Simulation summary

Q: What does r²SCAN+rVV10 give for Si3Ge2Sn in I-4m2 (-2.4% uniaxial strain along [001])?
A: The ΔE vs. the undeformed cell is 4.306 meV per atom and the axial stress under uniaxial loading (tensile positive) is -2.389 GPa.